Computed values

At the DFT-r2SCAN level, interstitial O in amorphous InGaZnO4 (at a site where it rests at charge 0 as a peroxide ion, with O bonded to Ga at 1.99 Å, Zn at 2.06 Å, In at 2.30 Å, and O bonded to Zn at 1.99 Å, Zn at 2.20 Å) (remark: a learned potential made the glass; not checked against measurements, and a related check on crystals missed; a single hole may be bound too weakly; one site in one model) shows a (2-/-) double acceptor level below the conduction band of 0.88 eV and a (2-/-) double acceptor level above the valence band of 0.38 eV.